Crystal  Symmetry  Case  Method  Remark  Result
tungstenite (WS2)  No. 194  pair made of a S-site vacancy and a H interstitial defect (V_S–H_i), 2H polytype, at the measured lattice, charge +1, C3v symmetry, atom: the defect's H, with 3 W as neighbours  r2SCAN  -  largest eigenvalue of the on-site force-constant matrix (all other atoms held fixed) 4.53 eV/Å²; second-largest eigenvalue of the single-atom Hessian (all other atoms frozen) 2.57 eV/Å²; lowest eigenvalue of the single-atom Hessian (all other atoms frozen) 2.49 eV/Å²; harmonic ZPE(H) − ZPE(D) 50 meV
hydroxylated (101) face of α-cristobalite (SiO2) bearing 4.9 Q³ silanols per nm²  -  etch step (*O)3Si(OCH3) + HF(g) → (*O)3SiF + CH3OH(g) (HF replacing OCH3), 1.63 nm² cell  transition-state theory on rev-vdW-DF2//r2SCAN+rVV10  r2SCAN+rVV10 missed its lab check on barriers  base-10 logarithm of the reaction rate in s⁻¹ per unoccupied site, starting from the gaseous reactant at 1 Torr and 250 °C -3.0; base-10 logarithm of the reaction rate in s⁻¹ per unoccupied site, starting from the gaseous reactant at 1 Torr and 600 °C -1.0; log base 10 of the per-second reaction rate constant of the adsorbed species at 25 °C -7.2; log base 10 of the per-second reaction rate constant of the adsorbed species at 250 °C 1.2; log base 10 of the per-second reaction rate constant of the adsorbed species at 600 °C 5.6
Heusler ScCu2Ga  No. 225  -  r2SCAN + Boltzmann transport with electron-phonon scattering  this method missed its lab check  ρ_ph(295 K) 17.4 μΩ-cm; carrier mean free path of the electrons at 295 K, as the ρλ product over the electron-phonon resistivity 7.49 nm
CH3NH2(a) → CH3NH(a) + H(a) on the Ru(10-11) facet  -  -  RPBE//rev-vdW-DF2  not checked against measurements  ΔE of reaction with adsorbates at infinite separation -0.25 eV
pristine molybdenum (110) substrate  -  O atom (bonded to C, and to 2 Mo of the surface) of intact adsorbed CF3COOH, coverage 0.89 per nm²  PBEsol ΔSCF on r2SCAN+rVV10 geometries  not checked against measurements  O 1s XPS chemical shift referenced to O bonded to C in the free CF3COOH molecule after addition of the adsorbate-free surface's work function -3.12 eV
wurtzite AlN with Mg on 8.33% of the cation sites and O on 8.33% of the anion sites  -  stress-free, one quasi-random Al44Mg4N44O4 cell  r2SCAN+rVV10  not checked against measurements  unit-cell parameter a 3.119 Å; unit-cell parameter c 4.981 Å
InP (space group F-43m) doped with Ge to 1.2×10²¹ cm⁻³ (6.25% substitution of P)  -  periodic array of neutral dopants, at the undoped r2SCAN+rVV10 lattice  r2SCAN  not checked against measurements  direction-averaged linear strain of the lattice at zero stress 0.240 %; fractional lattice constant change divided by dopant number density 1.95 Å³; calculated band gap change due to dopant-induced lattice strain alone -0.042 eV
bare monoclinic HfO2(-111)  -  F atom (in F5Mo; bonded to Mo, and to Hf of the surface; one of 2 alike) of the adsorbed product of the step MoF6 → MoF5* + F*, coverage 0.76 per nm²  r2SCAN+rVV10  the product may have lower forms  fluorine–molybdenum bond length 2.09 Å; interatomic distance of the F-Hf bond (adsorbate to substrate) 2.08 Å; height relative to the topmost heavy atom of the surface before adsorption 0.7 Å
gas-phase reaction SnH3I → SnH2 + HI  -  -  PBE0-D3(BJ)  not checked against measurements; the saddle lies below the separated products  ΔH‡ (298 K), one step 165.6 kJ/mol; Δ‡S (one step, 298 K, 1 bar) 13 J/(mol K)
Si dangling bond with two Ge back bonds and one O back bond near the interface between a HfO2/SiO2 stack and Si0.75Ge0.25(001) strained to the Si lattice constant  -  0.4 Å into the Si0.75Ge0.25 from interface 4, the lower (001) face of Si0.75Ge0.25 against SiO2, total charge 0, reaction: Si• + H2O → Si-OH + H  LC-ωPBE + transition-state theory with a kT/h prefactor  one path at one site in one model; the molecule starts bonded to another atom; the released atom ends up bonded, not free; more than one step, with one saddle converged; not checked against measurements  log10 of the ZPE-corrected forward rate constant in s⁻¹ at 125 °C -8.5; log10 of the ZPE-corrected forward rate constant in s⁻¹ at 400 °C 0.4
amorphous In-Ga-Zn oxide (In:Ga:Zn = 2:1:3)  -  In atom (neighbours O at 2.09, 2.20, 2.24, 2.27 and 2.31 Å; nearest metal Zn at 2.96 Å; 1.83 Å from the defect) at an O vacancy holding one H (charge 0; as H on metal; the missing O was bonded to 2 In, 1 Ga and 1 Zn; nearest metals In at 1.7 Å, In at 1.8 Å, Ga at 2.5 Å, Zn at 2.6 Å and Zn at 3.2 Å)  r2SCAN  not checked against measurements; a learned potential made the glass; this method's Ga and In couplings were 30 to 70% too small in two measured radicals; the isotropic part lacks core polarization; this form is never the stable one in HSE06  isotropic ¹¹⁵In HFCC 1415 MHz; A_min(¹¹⁵In) (hyperfine principal value of smallest magnitude) 1352 MHz; intermediate-magnitude principal value of the ¹¹⁵In hyperfine tensor 1357 MHz; largest-magnitude eigenvalue of the In-115 hyperfine matrix 1537 MHz
cubic ZnTe  -  N substitutional on Te (N_Te)  r2SCAN+rVV10 with HSE06 band edges + a hydrogenic model with r2SCAN's band mass  spin-orbit coupling matters here, and is left out; this method missed its lab check  (1-/0) thermodynamic transition level above the valence band edge 0.07 eV; (1-/0) thermodynamic transition level below the conduction band edge 2.25 eV
a free-standing (111) film of 5 cation layers cut from polar orthorhombic (Pca21) ZrO2  -  polar axis c, at +3% biaxial strain, bare  one-shot HSE06 on r2SCAN+rVV10 orbitals and geometries  not checked against measurements; the k-mesh can miss a band edge  ionization potential E_vac − E_VBM at the positively polarized surface 7.26 eV; ionization energy of the negative polar surface 7.64 eV; electron affinity E_vac − E_C on the side with positive bound polarization charge 2.34 eV; electron affinity χ of the negatively poled surface 2.72 eV; calculated electronic band gap (counting any surface states) 4.92 eV
porous organosilica glass (SiCOH) with Me/Si = 2/3 (simulation cell: Si27C18O45H54)  -  one HF molecule, at one cell's lowest site, centred 2.65 Å from the nearest atom of the undisturbed glass, closest contact H to O 1.66 Å, at rest  r2SCAN+rVV10  the glass is a bond-switching model  net Bader charge on the molecule -0.04 e; intramolecular bond length 0.954 Å; largest single-atom displacement of the glass network 0.15 Å; glass strain energy 0.04 eV
Sc-doped rutile TiO2 with 2 Sc replacing Ti and 2 interstitial Li per 8 formula units  -  lowest arrangement found, stress-free, space group C2  DD-PBE0 on r2SCAN+rVV10 geometries  not checked against measurements  calculated electronic band gap 4.05 eV
bare amorphous InGaZnO4  -  surface O atom (bonded to Ga and Zn; accepting an H bond from N; 0.2 Å below the adsorbate-free surface's top heavy atom) beside intact adsorbed SiMe3(NHSiMe3), coverage 0.86 per nm²  r2SCAN+rVV10  one small patch, and a learned potential made the glass; a bond of the surface opens  oxygen–gallium bond length 1.81 Å; oxygen–zinc bond length 1.85 Å; H···acceptor distance of the hydrogen bond accepted from N 1.85 Å
exchange reaction Rh(CH2CHCH2)3(g) + SiH2I2(g) → Rh(CH2CHCH2)2I(g) + SiH2ICH2CHCH2(g)  -  -  r2SCAN-D4//ωB97X-D3(BJ)  not checked against measurements  enthalpy change of the reaction at 298 K -6.6 kJ/mol
the bcc Mo(110) / about 10 Å of melt-quenched Ti3SiN4 / bcc Mo(110) junction  -  the lowest in energy of 3 small samples, listed from the bottom up, close-packed rows parallel  PBEsol + Landauer transport  the same calculation in r2SCAN missed its lab check on sharp joins of pure metals; a learned potential made the glass  areal resistance 4.82 fΩ m²; 1 − T̄ (T̄ = mean electron transmission probability) 85.2 %; Landauer–Büttiker conductance per unit area 0.1768 ×10¹⁵ S/m²
gaseous PdCp  -  name: (cyclopentadienyl)palladium  binary-encounter-Bethe (BEB) theory on Hartree-Fock orbitals with an ωB97M-V threshold  not checked against measurements; Hartree-Fock's electronic state may differ from DFT's; a structure keeps a stray imaginary mode  total ionisation cross section σ_ion for 8 eV electrons 0.346 Å²; total ionisation cross section σ_ion for 10 eV electrons 1.30 Å²; total ionisation cross section σ_ion for 12 eV electrons 2.21 Å²; total ionisation cross section σ_ion for 15 eV electrons 4.00 Å²; total ionisation cross section σ_ion for 20 eV electrons 7.42 Å²; total ionisation cross section σ_ion for 30 eV electrons 12.3 Å²
electron-attachment-induced cleavage of vapor-phase InClBr into neutral InCl and the atomic bromine anion  -  -  CCSD(T)//ωB97X-D3(BJ)  not checked against measurements  thermodynamic threshold (T = 0 K) -1.97 eV
the gas-phase ion-pair formation e⁻ + PCl2(SH) → PCl2⁺ + SH⁻ + e⁻  -  -  ωB97M-V//ωB97X-D3(BJ)  not checked against measurements  thermodynamic threshold (T = 0 K) 8.89 eV
NH3 adsorbed on Ge(100)-(2×1), with one OH and one H on each dimer, and every OH on the same side of the row  -  coverage 0.78 per nm², intact  RPBE-D3//r2SCAN+rVV10  not checked against measurements  adsorption energy, defined as E(adsorbate/surface) − E(surface) − E(free adsorbate) -0.62 eV
amorphous Si3N4 with 4.3 NH2 and 4.3 NH per nm²  -  tricarbonyl(trimethylenemethane)ruthenium adsorbed on a full inhibitor layer of benzoic acid (bound by PhCOOH + NH2* → C7H5O2* + NH3; 4.3 per nm²), less one molecule per cell,, 1.16 nm² cell, gas at 10 Pa  transition-state theory on ωB97M-V//r2SCAN+rVV10  not checked against measurements; one patch of a glass that a learned potential made; the slab has a lower form; with estimated vibrations  log10 of the equilibrium fractional coverage by the intact molecule at 250 °C, ignoring reactions -8.2
the reaction Ir(EtCp)(cod)(g) + 81/2 H2O2(g) → Ir(s) + 15 CO2(g) + 51 H2O(g)  -  cod: 1,5-cyclooctadiene  ωB97M(2) with measured sublimation enthalpies  the same calculation in ωB97M-V missed its lab check  enthalpy change of the reaction at 298 K -133.02 eV